Simulation summary

Within r2SCAN, triclinic Hf₇CeO₁₆ (P1) is found to have a shear elastic modulus of 105 GPa and a Young's modulus E of 270 GPa. Within r2SCAN, orthorhombic Al₅Ir₃Y₂ (Ibam) is found to have a shear elastic modulus of 60 GPa and a Young's modulus E of 158 GPa. triclinic SnCsTeSe₂ (P1̄) was studied in r²SCAN+rVV10, where its shear elastic modulus equals 9 GPa and its Young's modulus E equals 23 GPa. Within r2SCAN, Co5Al4Ge (P4/mmm) is found to have a shear elastic modulus of 111 GPa and a Young's modulus E of 276 GPa. Ba3Sn2 (R-3) was studied in r²SCAN+rVV10, where its shear elastic modulus equals 11 GPa and its Young's modulus E equals 28 GPa. rhombohedral Zn₁₆PtY₂ (R3m) was studied in r²SCAN+rVV10, where its shear elastic modulus equals 54 GPa and its Young's modulus E equals 139 GPa. tetragonal ZnPdTi₄ (P4/mmm) was studied in r²SCAN+rVV10, where its shear elastic modulus equals 61 GPa and its Young's modulus E equals 159 GPa. Within PBEsol, tetragonal Pd₂Li₂H (P4/mmm) is found to have a shear elastic modulus of 38 GPa and a Young's modulus E of 99 GPa. monoclinic In₂Nb₅ (C2/m) was studied in r²SCAN+rVV10, where its shear elastic modulus equals 56 GPa and its Young's modulus E equals 151 GPa. BaAg2Au3 (Cmcm) was studied in r2SCAN, where its shear elastic modulus equals 21 GPa and its Young's modulus E equals 56 GPa. rhombohedral WV₇Ti₄O₂₈ (R3) was studied in r2SCAN, where its shear elastic modulus equals 37 GPa and its Young's modulus E equals 93 GPa. Within r²SCAN+rVV10, La5Ge2Bi2 (Cmce) is found to have a shear elastic modulus of 16 GPa and a Young's modulus E of 42 GPa. Within r2SCAN, tetragonal PtNb₂Zr₂ (I4/mmm) is found to have a shear elastic modulus of 51 GPa and a Young's modulus E of 138 GPa. cubic SnCa₆O₈ (Fm3̄m) was studied in r2SCAN, where its shear elastic modulus equals 71 GPa and its Young's modulus E equals 174 GPa. Within LDA, D022 Ga₃Ta is found to have a shear elastic modulus of 95 GPa and a Young's modulus E of 237 GPa. Within r2SCAN, hexagonal Ni₆TaTi (P6̄m2) is found to have a shear elastic modulus of 97 GPa and a Young's modulus E of 256 GPa. orthorhombic MoI₂ (molybdenum diiodide) (Cmce) was studied in r²SCAN+rVV10, where its shear elastic modulus equals 10 GPa and its Young's modulus E equals 24 GPa. rhombohedral Fe₃Te₄ (R3̄) was studied in r2SCAN, where its shear elastic modulus equals 9 GPa and its Young's modulus E equals 25 GPa. Hf2TiN2 (C2/m) was studied in r2SCAN, where its shear elastic modulus equals 133 GPa and its Young's modulus E equals 331 GPa. tetragonal V₃Si₂ (P4/mbm) was studied in PBEsol, where its shear elastic modulus equals 109 GPa and its Young's modulus E equals 276 GPa. Within PBEsol, hexagonal CuErGe (P6₃mc) is found to have a shear elastic modulus of 68 GPa and a Young's modulus E of 167 GPa. orthorhombic NiLa₂Si (Amm2) was studied in r2SCAN, where its shear elastic modulus equals 18 GPa and its Young's modulus E equals 49 GPa. hexagonal In₉Co₂Ba (P6/mmm) was studied in r²SCAN+rVV10, where its shear elastic modulus equals 39 GPa and its Young's modulus E equals 98 GPa. Within r2SCAN, hexagonal ScBeLa₃S₇ (P6₃) is found to have a shear elastic modulus of 32 GPa and a Young's modulus E of 82 GPa. tetragonal SnGaLiSe₄ (I4̄) was studied in r²SCAN+rVV10, where its shear elastic modulus equals 16 GPa and its Young's modulus E equals 40 GPa. hexagonal HgRbAs (P6₃/mmc) was studied in r²SCAN+rVV10, where its shear elastic modulus equals 19 GPa and its Young's modulus E equals 47 GPa. Within r2SCAN, PdGa26As27 (F-43m) is found to have a shear elastic modulus of 37 GPa and a Young's modulus E of 94 GPa. Na6MgCl8 (Fm-3m) was studied in r²SCAN+rVV10, where its shear elastic modulus equals 16 GPa and its Young's modulus E equals 40 GPa. Within r2SCAN, monoclinic InRb₂Ge₄As₇ (Cm) is found to have a shear elastic modulus of 15 GPa and a Young's modulus E of 36 GPa. orthorhombic BiSc₂Te (Pbcm) was studied in PBEsol, where its shear elastic modulus equals 38 GPa and its Young's modulus E equals 95 GPa. monoclinic GaCu₂S₃ (Cc) was studied in r²SCAN+rVV10, where its shear elastic modulus equals 31 GPa and its Young's modulus E equals 83 GPa. orthorhombic Au₃Nb (Pmmn) was studied in r2SCAN, where its shear elastic modulus equals 60 GPa and its Young's modulus E equals 162 GPa.